First-principles data

[r2SCAN+rVV10//rev-vdW-DF2] step in which adsorbed NH₃ and adsorbed I react to give adsorbed NH₂ and adsorbed HI on Al/Rh-terminated RhAl(110) (remark: the same calculation in rev-vdW-DF2 missed its lab check): activation barrier from the separately adsorbed reactants = 1.90 eV
[ωB97M-V//PBE0-D3(BJ)] gas-phase reaction ZrCp2(OiPr)2 → ZrCp2(OH)(OiPr) + propene (remark: not checked against measurements): activation enthalpy at 298 K (one step) = 263.0 kJ/mol, Gibbs energy of activation at 298 K and 1 bar (one step) = 260 kJ/mol, Gibbs energy of activation at 500 K and 1 bar (one step) = 258 kJ/mol, Gibbs energy of activation at 700 K and 1 bar (one step) = 256 kJ/mol
[RPBE] Cl at the Σ19 (331)[1-10] symmetric tilt grain boundary in fcc Cu, one solute atom per 1.11 nm² (remark: only its sign in r2SCAN was checked against measurements): Rice-Wang change in the work of separation per solute atom (negative if embrittling) (solute left where the cleavage finds it) = -2.61 eV
[CCSD(T)//ωB97X-D3(BJ)] the gas-phase dissociative electron attachment e⁻ + InCl2(OSiH3) → InCl2 + SiH3O⁻ (remark: not checked against measurements): thermochemical threshold energy at 0 K = 0.54 eV
[B2GP-PLYP-D3(BJ)//ωB97X-D3(BJ)] gas-phase dissociative ionization e⁻ + GaMe(NMe2) → GaMe + NMe2⁺ + 2 e⁻ (remark: not checked against measurements; a ground state's spin is unsure; the ion is taken intact, though it has a lower isomer): thermochemical threshold energy at 0 K = 10.44 eV
[r2SCAN+rVV10] polar Pca2₁ phase of Hf₀.₅Zr₀.₅O₂ with 12.5 cat.% Gd and 12.5 cat.% Nb, unstressed, one Hf₁₂Zr₁₂Gd₄Nb₄O₆₄ special quasi-random structure, single-domain, long axis labelled 1, positive 3 along the polarization relative to the fluorite parent phase (remark: not checked against measurements): elastic constant C44 = 84 GPa, elastic constant C55 = 80 GPa, elastic constant C66 = 119 GPa
[RPBE//rev-vdW-DF2] reaction HCOOH* + F* → HCOO* + HF* on Ir(111) precovered with 11.6 F per nm², lateral cell area: 1.03 nm² (remark: only an estimate, as no saddle converged): activation barrier from the separately adsorbed reactants = 0.66 eV, energy of the transition state less that on the clean surface, both relative to the gas = 0.22 eV
[r2SCAN-D4//ωB97X-D3(BJ)] the gas-phase dissociative electron attachment e⁻ + SnBr → Sn⁻ + Br (remark: not checked against measurements): thermochemical threshold energy at 0 K = 2.12 eV
[PBE0-D3(BJ)//ωB97X-D3(BJ)] reaction SnH₃I(g) → SnH₃(g) + I(g) (remark: not checked against measurements): bond dissociation energy at 0 K = 2.78 eV
[r2SCAN+rVV10] Si₀.₅Ge₀.₅(100)-(2×1):H (one H bonded to each dimer atom), band of the Ge-H stretch of GeH bonded to two Ge and Si (one mode per cell) at the reacting site after the step Si-H* + Hf(NMe2)4 → Si-Hf(NMe2)3* + HNMe2, A_cell = 1.2 nm² (remark: not checked against measurements; this method's intensities are noisy on Si and Ge, and weak ones by twofold or more; one random arrangement of the alloy; the product may have lower forms): infrared intensity (per cell, field normal to the surface) = 20 km/mol
[r2SCAN-D4/SMD//B3LYP-D4] OH⁻ attack on cluster-modeled low-k organosilicate (Si(OSiH₃)(CH₃)₂-OSiH₃) in water with Si-O bond rupture, 3 additional explicit water molecules, 1 M etchant, associative mechanism (remark: this method missed its lab check; the change with temperature is unreliable): log10 of the Eyring rate per bond in s⁻¹ (80 °C, 1 mol/L of etchant) = 2.0
[r2SCAN+rVV10//rev-vdW-DF2] CH3CHO adsorbed on Si-terminated IrSi(011) (axes b < a < c) (remark: the same calculation in rev-vdW-DF2 missed its lab check on binding energies): harmonic free energy of adsorption at 10 Pa (200 °C) = -0.58 eV, harmonic free energy of adsorption at 10 Pa (300 °C) = -0.29 eV, harmonic free energy of adsorption at 10 Pa (400 °C) = -0.01 eV
[PBEsol] intermetallic Hf₂Ga₃ in Fdd2, No. 43, geometry optimized at the r²SCAN level, axis convention c < a < b: ballistic conductance per area (across the (001) plane) = 0.505 ×10¹⁵ S/m², ballistic conductance per area (across the (100) plane) = 0.354 ×10¹⁵ S/m², ballistic conductance per area (across the (010) plane) = 0.330 ×10¹⁵ S/m², ballistic conductance per area (across the (110) plane) = 0.347 ×10¹⁵ S/m², ballistic conductance per area (across the (101) plane) = 0.468 ×10¹⁵ S/m², ballistic conductance per area (across the (011) plane) = 0.483 ×10¹⁵ S/m²
[r2SCAN + Boltzmann transport with electron-phonon scattering] intermetallic AuGa in Pnma, No. 62, cell setting with b < a < c (remark: this method missed its lab check): phonon-limited resistivity at 295 K (along a) = 10.5 μΩ cm, phonon-limited resistivity at 295 K (along b) = 15.2 μΩ cm, phonon-limited resistivity at 295 K (along c) = 20.4 μΩ cm, phonon-limited resistivity at 295 K (from the conductivity's mean over directions) = 14.3 μΩ cm, electron mean free path at 295 K, as ρλ over the phonon-limited resistivity = 9.33 nm
[r2SCAN+rVV10 on rescaled r2SCAN geometries] Rh (rhodium metal) in Fm3̄m, No. 225, interstitial boron (Bᵢ), B in its ground-state site, adjacent to 6 Rh, reference state: alpha-rhombohedral boron (remark: the same calculation in r2SCAN missed its lab check on heats of solution): solution energy (without zero-point energy) = -0.16 eV
[HSE06 ΔSCF on r2SCAN geometries] amorphous indium zinc oxide with an atomic In:Zn ratio of 2:1, In atom (with a share of the trapped electrons; neighbours O at 2.03, 2.18, 2.18 and 2.39 Å; nearest metal In at 2.83 Å; 1.65 Å from the defect) at an O vacancy (charge 0; the missing O was bonded to 3 In; nearest metals In at 1.6 Å, In at 2.0 Å, In at 2.3 Å, In at 3.6 Å and In at 3.6 Å) (remark: not checked against measurements; a learned potential made the glass; it may ionize in a larger cell): core-level In 3d binding-energy shift (relative to its element's mean in the defect-free film) = -0.54 eV
[PBE0-D3(BJ)//ωB97X-D3(BJ)] gaseous WOCl4(NHMe2), name: tetrachloro(dimethylamine)oxotungsten (remark: not checked against measurements): vertical ionization energy = 10.30 eV, adiabatic ionization energy (the cation is in loosely held pieces) = 8.56 eV, vertical electron affinity = 2.97 eV, adiabatic electron affinity = 3.22 eV, anion vertical detachment energy = 3.44 eV
[r²SCAN] amorphous In-Ga-Zn-O (In:Ga:Zn = 4:2:3), In atom (bonded to 5 O at 2.07 to 2.23 Å), no defects, quench #1 (remark: such values missed their lab check, which had only other elements; a learned potential made the glass): quadrupole coupling C_Q of ¹¹⁵In = 191 MHz, field-gradient asymmetry η = 0.28
[r2SCAN ΔSCF on HSE06 geometries] orthorhombic HfO2(100) on amorphous SiO2, O atom (bonded to 3 Hf at 2.04 to 2.12 Å; 5.7 Å into the orthorhombic HfO2 from the interface) in a stack (remark: atoms' shifts narrowly missed their lab check; one small model of the interface): core-level O 1s binding-energy shift (relative to the mean line inside the orthorhombic HfO2) = -0.07 eV
[ωB97M-V//ωB97X-D3(BJ)] gas-phase dissociation COBr2⁺ (in loosely held pieces) → COBr + Br⁺ (remark: not checked against measurements): dissociation energy at 0 K = 3.60 eV
[transition-state theory on r2SCAN+rVV10] clean (110) surface of tungsten, reaction Mo(C6H6)2 → C12H11Mo* + H* (by C-H scission) at a full inhibitor layer of acetic acid (bound by AcOH → C2H3O2* + ½ H2; 7.4 per nm²), less one molecule per cell,, supercell area 1.48 nm², p_gas = 10 Pa (remark: not checked against measurements; a higher saddle may lie on the way; a lower path may exist; a spectator ligand has slipped on or left its metal; with estimated vibrations): log10 of the prefactor of the reaction from the adsorbed state in s⁻¹ (250 °C) = 11.9, log10 of the rate constant of the reaction from the adsorbed state in s⁻¹ (250 °C) = -27.0
[DD-RSH-CAM] cuprite copper(I) oxide, fluorine-on-oxygen substitution (FO) (remark: this charge state isn't settled): distance from the F atom to its nearest neighbour, Cu (charge +1) = 1.95 Å, displacement of the F atom from the lattice site (charge +1) = 0.03 Å, distance from the F atom to its nearest neighbour, Cu (charge 0) = 2.08 Å, displacement of the F atom from the lattice site (charge 0) = 1.49 Å, distance from the F atom to its nearest neighbour, Cu (charge -1) = 2.15 Å, displacement of the F atom from the lattice site (charge -1) = 1.69 Å
[r²SCAN] amorphous InGaZnO₄ with a low mass density of 5.24 g cm⁻³, O atom (bonded to 1 In and 2 Ga; 3.54 Å from the defect) at an O vacancy (charge +2; the missing O was bonded to 2 Ga and 1 Zn; nearest metals Ga at 1.8 Å, Ga at 2.0 Å, Zn at 2.3 Å, Zn at 3.0 Å and Zn at 3.7 Å) (remark: not checked against measurements; a learned potential made the glass; includes a lasting rearrangement of the glass; without the cell's charged background, about 0.2 eV higher per unit of positive charge; with the core hole its sign may differ): initial-state O 1s binding-energy shift (relative to its element's mean in the defect-free film) = 0.33 eV, initial-state O 1s binding-energy shift (relative to the same atom without the defect) = -0.15 eV
[ωB97M-V//ωB97X-D3(BJ)] IrI⁺ + O dissociation pathway of isolated IrOI⁺ (remark: not checked against measurements; a ground state's spin is unsure; spin-contaminated): dissociation energy at 0 K = 3.89 eV